Simulation summary

Compound	Space group	Method	E_f [eV per atom]
Au₂Ho	I4/mmm	r²SCAN	-0.96
LaPdSn5	P4/mmm	r²SCAN	-0.39
Mo₆NbTi	Amm2	r²SCAN	-0.10
Co2AlB2	Cmmm	r²SCAN	-0.26
Al₈Mn₄Th	I4/mmm	r²SCAN	-0.35
ordered RbI₀.₆Br₀.₄	C2/m	r²SCAN+rVV10	-1.81
AlSc₃Zr₄	Immm	r²SCAN	-0.09
MgO₄ScV	C2/m	r²SCAN+U	-3.16
CaMg₁₁Pd	C2/m	r²SCAN	-0.14
Ba₂O₁₂Os₃Pb	Cm	r²SCAN	-1.63
Cl₆GaScTl₂	R-3	r²SCAN+rVV10	-1.65
AmCaCrO₄	P-1	r²SCAN+U	-2.96
Re2SCl8	C2/m	r²SCAN+rVV10	-0.74
La₂Ni₂Rh	Immm	r²SCAN	-0.44
Cu5O4(PO4)2	Pc	r²SCAN	-1.21
Mn2Pd9Ga	P4/mmm	r²SCAN	-0.39
MoMn2SnN	P4/mmm	r²SCAN	-0.24
Nb5Ru6Ga	C2/m	r²SCAN	-0.34
C₆H₅IO	P2₁/c	r²SCAN+rVV10	0.06
La₅OSn₃	I4/mcm	r²SCAN	-1.43
Hf2InAl	P4/mmm	r²SCAN	-0.34
Ba2CuZn2P3	P63/mmc	r²SCAN	-0.83
Ce2PCl2	P-3m1	r²SCAN+rVV10	-2.23
Pt₃SiY₂	R-3m	r²SCAN	-1.19